DFT results

We ran DFT-r2SCAN on IrSbSe [P2₁/c, #14] and found that its heat of formation is -0.5 eV atom⁻¹.
When Cd2HfTiO6 [R3] (-1.5% uniaxial strain along [0001]) is calculated with DFT-HSE06, the calculated VBM–CBM gap is 4.7 eV.
We ran DFT-r2SCAN on La₂PdNiBi₂ [P6̄m2, #187] and found that its heat of formation is -0.9 eV atom⁻¹.
When MoCu₂ [I4/mmm, #139] is calculated with HSEsol, the Debye temperature derived from elastic moduli is 384.6 K.
When CaTiPb2O6 [P4mm] (-0.75% biaxial strain in the (001) plane) is calculated with PET-OMat-S (machine-learned potential), the V/N is 15 A^3/atom.
We ran DFT-HSE06 on Cd₄SSe₂Te [I4̄2m, #121] and found that its electron band mass is 0.12 m_e.
We ran DFT-r2SCAN on Cd₅Cu [Cmmm, #65] and found that its lattice parameter along the a axis is 4.290 angstrom, its unit-cell edge length b is 12.70 angstrom, its c-axis lattice parameter is 4.319 angstrom, its density is 8.832 g/cm3, its mean distance to the closest neighbouring atom is 2.949 angstrom and its minimum first-shell distance around Cu is 2.950 angstrom.
When TiMoReS₆ [Cm, #8] (+2.4% uniaxial deformation along [100]) is calculated with rev-vdW-DF2, the density of states N(E) averaged over approximately EF ± 0.2 eV is 0.211 states/eV per atom, the strain energy per atom is 0.891 meV atom⁻¹ and the uniaxial stress (tension positive) is 0.690 GPa.
When InGaSTe [Ima2, #46] is calculated with rSCAN, the calculated VBM–CBM gap is 0.7 eV.
When Ta₄CdC₂As [P6̄m2, #187] is calculated with SevenNet-0 (machine-learned potential), the heat of formation is -0.5 eV atom⁻¹.
When Sc₂VAsO₈ [I4̄, #82] is calculated with TASK (remark: doubtful), the hole eff. mass (directional harmonic avg.) is 2.571 m_e.
We ran DFT-HSE06 on MgHgZn₂TeSe₃ [Cm, #8] (ordering with Cm symmetry, 50% of pairs unlike) and found that its heat of formation is -0.8 eV atom⁻¹.
We ran DFT-HSE06 on Au₂Cu₂O₃ [I4₁/amd, #141] (remark: doubtful) and found that its magnetic moment per atom is 0.3 μ_B/atom.
When Sr₂ErPt₄Ga₃ [P4̄m2, #115] is calculated with SevenNet-l3i5 (machine-learned potential), the min. optical phonon freq. at Γ (imag. as negative) is 34.48 1/cm.
We ran DFT-PBEsol on PdNi₂CoIn₂ [Cmmm, #65] and found that its heat of formation is 0.1 eV atom⁻¹.
When ZnPbTi₄N₂ [P6̄m2, #187] (biaxially strained by +1.6% in the (0001) plane) is calculated with DFT-PBEsol, the V/N is 14 A^3/atom.